Computed values

DFT (r2SCAN) predicts that chalcopyrite CuAlS2 [I-42d] has an electronic part of the relative permittivity at the r²SCAN level of 6.00.